La2NiCu (Amm2, no. 38); DFT-r2SCAN; average DOS within approximately ±0.2 eV of the Fermi level: 0.936 states/eV per atom; ⟨v_F⟩: 3.331 10⁵ m/s; Drude plasma energy ħω_p averaged over directions: 3.843 eV; direction-averaged resistivity scaling figure of merit (ρ_0λ): 13.03 10⁻¹⁶ Ω m²